Computed values

otherwise H-passivated Si(001)-(2×1) surface, band of the Si-Si stretch of SiH2 bonded to two Si (mixed with the Si-Si stretch of SiH3 bonded to Si; motion of the slab's own bonds; one mode per cell) at the reacting site after the step Si2H6(g) → Si2H5* + H* (at the two atoms of one dimer (bare Si and bare Si)), cell area 2.4 nm² by PBEsol (remark: not checked against measurements; the product may have lower forms) → infrared intensity (per cell, field normal to the surface) 0.0 km/mol
reduced-density amorphous InGaZnO4 (ρ = 5.24 g cm⁻³), O atom (bonded to 2 Ga and 1 Zn; 3.10 Å from the defect) at interstitial H (charge -1; as a hydroxyl; nearest metals Zn at 2.4 Å, Zn at 2.4 Å, Ga at 2.6 Å, In at 2.9 Å and In at 3.5 Å) by r2SCAN (remark: not checked against measurements; a learned potential made the glass; it may ionize in a larger cell; metals trap two of the electrons, and in HSE06 such forms are almost never as stable as charge +1; without the cell's charged background, about 0.2 eV higher per unit of positive charge; with the core hole its sign may differ) → initial-state O 1s binding-energy shift (relative to its element's mean in the defect-free film) -0.01 eV, initial-state O 1s binding-energy shift (relative to the same atom without the defect) 0.03 eV
α-cristobalite SiO2(101) surface with 4.9 single silanol groups per nm², N atom (in a molecule with no bond to the surface; bonded to H, C and Si; accepting an H bond from O, donating an H bond to O; one of 2 alike) of intact adsorbed SiH2(NHtBu)2, surface concentration Γ = 0.61 nm⁻² by r²SCAN+rVV10 → bond length N-H 1.02 Å, bond length N-C 1.49 Å, bond length N-Si 1.73 Å, hydrogen-bond length from H to its acceptor (accepted from O) 1.87 Å, hydrogen-bond length from H to its acceptor (donated to O) 2.10 Å, height above the adsorbate-free surface's top heavy atom 1.8 Å
amorphous Si3N4 with 4.3 NH2 and 4.3 NH per 100 Å² of surface, reaction NH2* + Hacac → acac* + NH3 (Hacac = acetylacetone (enol)), 1.16 nm² supercell by r²SCAN+rVV10 (remark: not checked against measurements; its edge-sharing tetrahedra may be unusually reactive; one patch of a glass that a learned potential made; the slab has a lower form) → reaction energy (from the separated reactants to the separated products) -0.43 eV
tetragonal polymorph of HfO2 (P42/nmc), εxx = εyy = 0% referred to the polar phase's (001) plane, this phase's own lowest-energy orientation by r²SCAN+rVV10 → mean Born effective charge of Hf 5.26 e, mean Born effective charge of O -2.63 e
Ru(CH2)Cp(CO)2 adsorbed on Ru(0001) by rev-vdW-DF2 (remark: some starts fell apart, so it may be short-lived) → longest C-C bond length within the adsorbate 1.44 Å, longest C-O bond length within the adsorbate 1.27 Å